DFT-HSE06 predicts that As at the Ge position in rutile germanium dioxide (charge 0, spin 1/2, about D2h symmetry, nucleus: As with 6 O at 1.93 to 1.96 Å, part of the defect and with the most spin) (remark: this charge is never the stable one; the isotropic part lacks core polarization; in a test radical the isotropic part was over 25% off the all-electron value) has an isotropic ⁷⁵As hyperfine coupling a of 8240 MHz and an axial ⁷⁵As hyperfine coupling b (A∥ = a + 2b) of -3.47 MHz.

PBEsol on HSE06 geometries predicts that O at the As position neighboring Si at the Ga position in GaAs (gallium arsenide) (charge -1, spin 1/2, about Cs symmetry, nucleus: As with 4 Ga at 2.43 to 2.55 Å, 2.55 Å from the atom with the most spin, mean of 2 alike) (remark: this charge is never the stable one; not a gapped ground state in this method; the isotropic part lacks core polarization; in a test radical the isotropic part was over 25% off the all-electron value) has an isotropic ⁷⁵As hyperfine coupling a of 73.8 MHz and an axial ⁷⁵As hyperfine coupling b (A∥ = a + 2b) of 5.35 MHz.

PBEsol on HSE06 geometries predicts that the As–vacancy pair in Ge (germanium) (at the measured lattice, charge -2, spin 1/2, about Cs symmetry, nucleus: As with 3 Ge at 2.47 to 2.48 Å, part of the defect, 3.52 Å from the atom with the most spin) (remark: probably depends on the cell's size; sensitive to the k-mesh; the isotropic part lacks core polarization; in a test radical the isotropic part was over 25% off the all-electron value) has an isotropic ⁷⁵As hyperfine coupling a of -5.49 MHz and an axial ⁷⁵As hyperfine coupling b (A∥ = a + 2b) of 1.32 MHz.

DD-PBE0 on HSE06 geometries predicts that As on Si's site next to Ga on Si's site in alpha-quartz SiO2 (P3221) (charge +1, spin 1/2, about C1 symmetry, nucleus: As with 4 O at 1.65 to 1.68 Å, part of the defect, 4.39 Å from the atom with the most spin) (remark: HSE06, which gave the structure, may spread the hole too far; the isotropic part lacks core polarization) has an isotropic ⁷⁵As hyperfine coupling a of -1.41 MHz and an axial ⁷⁵As hyperfine coupling b (A∥ = a + 2b) of 0.17 MHz.